Computed values

| Crystal | Symmetry | Method | Result |
|---|---|---|---|
| hexagonal BaCu2In | P63/mmc | r²SCAN | resistivity times mean free path along worst axis 45.6 ×10⁻¹⁶ Ω m² |
| tetragonal RbAg2Cd2Cl7 | I4/mmm | r²SCAN+rVV10 | mean Bader charge (Rb) 0.90 e; mean Bader charge (Ag) 0.61 e; mean Bader charge (Cd) 1.24 e; mean Bader charge (Cl) -0.66 e |